tetragonal BaAu2O4(110)/trigonal SrSb2O6(11-20) was studied in r2SCAN+rVV10, where its work of separation equals 1.00 J/m², its shortest distance across equals 1.96 Å and its interface dipole equals -0.05 eV.
Cu(111) on CaTiO3(100) (orthorhombic perovskite structure) was studied in r2SCAN+rVV10 (remark: this method failed a lab check: a work of adhesion's change between two substrates), where its work of separation equals 0.96 J/m², its work of adhesion (at most twice the metal's surface energy) equals 0.96 J/m² and its contact angle equals 119 degrees.
TaGe2 on AlGaN2(10-10) was studied in r2SCAN with HSE06 band edges (remark: this method failed its lab check), where its electron barrier equals 1.63 eV and its hole barrier equals 2.56 eV.
an orthorhombic CuTe(001) contact on cubic HfO2(111) was studied in r2SCAN+rVV10 with HSE06 band edges (remark: this method failed a lab check: a barrier's change between two metals on one substrate), where its electron barrier equals 2.41 eV and its hole barrier equals 3.02 eV.